Q: What does LAK on r2SCAN geometries give for an O atom (bonded to 3 Ga; 2.88 Å from the defect) at interstitial H (charge -1; as a hydroxyl; nearest metals Ga at 2.5 Å, Ga at 2.6 Å, Ga at 2.9 Å, Ga at 3.2 Å and Ga at 3.2 Å) in amorphous-phase Ga2O3 (remark: such values missed their lab check; a learned potential made the glass; it may ionize in a larger cell; metals trap two of the electrons)?
A: The ¹⁷O quadrupolar coupling constant C_Q is 4.65 MHz.